Calculated properties

We ran MACE-MPA-0+D3(BJ) (machine-learned potential) on Cd₂LuYP₂O₂ (space group P2/m) and found that its frequency of the lowest Γ-point optical mode (negative values denote imaginary frequencies) is 42.72 cm⁻¹.
When C15 Co₂Zr (+0.5% biaxial strain in the (001) plane) is calculated with DFT-PBEsol, the frequency of the lowest Γ-point optical mode (negative values denote imaginary frequencies) is 104.9 cm⁻¹.
We ran rVV10 on Pd₆MnTa (space group P4/mmm) and found that its frequency of the lowest Γ-point optical mode (negative values denote imaginary frequencies) is 79.13 cm⁻¹.
We ran PET-MAD-S 1.6 (machine-learned potential) on Zn₆AuRuSr₂ (space group C2/m) (remark: doubtful) and found that its frequency of the lowest Γ-point optical mode (negative values denote imaginary frequencies) is 34.96 cm⁻¹.